According to r²SCAN, Y$_3$CoGe$_7$ (Amm2, no. 38) has a ħω_p (intraband, unscreened) of 3.76 eV, a minimum principal-axis bare plasma energy ħω_p,min of 2.01 eV, an energy of the lowest plasmon mode of 16.24 eV, a plasmonic figure of merit −ε′/ε″ at 633 nm of 0.06, a solar absorptance of an opaque sample of 38 % and a luminous transmittance of a 10 nm thick film of 18 %. According to r²SCAN, Pd$_3$PtSi$_2$ (Pmc2$_1$, no. 26) has a ħω_p (intraband, unscreened) of 4.00 eV, a minimum principal-axis bare plasma energy ħω_p,min of 3.46 eV, an energy of the lowest plasmon mode of 18.27 eV, a solar absorptance of an opaque sample of 46 %, a luminous transmittance of a 10 nm thick film of 20 % and a width of the energy range where the principal components of Re ε differ in sign of 0.00 eV. According to r²SCAN, ScZr2P3 (Pnma) has a ħω_p (intraband, unscreened) of 4.99 eV, a minimum principal-axis bare plasma energy ħω_p,min of 4.47 eV, an energy of the lowest plasmon mode of 18.40 eV, a solar absorptance of an opaque sample of 47 %, a luminous transmittance of a 10 nm thick film of 43 % and a width of the energy range where the principal components of Re ε differ in sign of 0.00 eV. According to r²SCAN, La$_4$Ni$_3$Ge (Pmm2, no. 25) has a ħω_p (intraband, unscreened) of 2.31 eV, a minimum principal-axis bare plasma energy ħω_p,min of 1.83 eV, an energy of the lowest plasmon mode of 11.65 eV, a solar absorptance of an opaque sample of 44 %, a luminous transmittance of a 10 nm thick film of 22 % and a width of the energy range where the principal components of Re ε differ in sign of 0.00 eV. According to r²SCAN, Zr2N (P42/mnm) has a ħω_p (intraband, unscreened) of 3.98 eV, a minimum principal-axis bare plasma energy ħω_p,min of 3.17 eV, an energy of the lowest plasmon mode of 14.59 eV, a solar absorptance of an opaque sample of 49 %, a luminous transmittance of a 10 nm thick film of 32 % and a width of the energy range where the principal components of Re ε differ in sign of 0.00 eV. According to r²SCAN, Ti2CuZn (Fm-3m) has a ħω_p (intraband, unscreened) of 3.96 eV, an energy of the lowest plasmon mode of 14.37 eV, a solar absorptance of an opaque sample of 47 %, a luminous transmittance of a 10 nm thick film of 25 % and an average interband dielectric loss factor ε″ over the 800–2500 nm band of 23. According to r²SCAN, Ta2FeCoRh2Zn2 (P-4m2) has a ħω_p (intraband, unscreened) of 3.46 eV, an energy of the lowest plasmon mode of 16.23 eV, a solar absorptance of an opaque sample of 48 %, a luminous transmittance of a 10 nm thick film of 19 %, a width of the energy range where the principal components of Re ε differ in sign of 0.00 eV and an average interband dielectric loss factor ε″ over the 800–2500 nm band of 27. At the r²SCAN+rVV10 level, PtBi$_2$Te (Pnma, no. 62) shows a ħω_p (intraband, unscreened) of 3.09 eV, a minimum principal-axis bare plasma energy ħω_p,min of 2.77 eV, an energy of the lowest plasmon mode of 16.35 eV, a plasmonic figure of merit −ε′/ε″ at 633 nm of 0.17, a solar absorptance of an opaque sample of 37 % and a luminous transmittance of a 10 nm thick film of 17 %.